{"formula": "amorphous InGaZnO_x (In/Ga/Zn molar ratio 2/1/2)", "case": "Zn atom (bonded to 3 O; to 4 O without the defect; 1.71 Å from the defect) at an O vacancy (charge 0; the missing O was bonded to 2 In and 2 Zn; nearest metals Zn at 1.6 Å, Zn at 1.7 Å, In at 1.9 Å, In at 2.6 Å and Ga at 3.4 Å)", "xc": "LAK on r2SCAN geometries", "remark": "such values missed their lab check; a learned potential made the glass", "QCC C_Q for Zn-67 [MHz]": 19.2}
{"formula": "amorphous InGaZnO4 with a low mass density of 4.75 g cm⁻³", "case": "H atom (neighbours Ga at 1.53 Å (which has 3 O); nearest O at 2.86 and 2.91 Å) at interstitial H (charge -1; as H on metal; nearest metals Ga at 1.5 Å, Ga at 3.2 Å and In at 4.0 Å)", "xc": "HSE06 on r2SCAN geometries", "remark": "such values missed their lab check, which had only other elements; a learned potential made the glass; usually not the lowest form at this charge", "quadrupolar coupling C_Q(²H) [MHz]": 0.082, "electric field gradient asymmetry parameter": 0.01}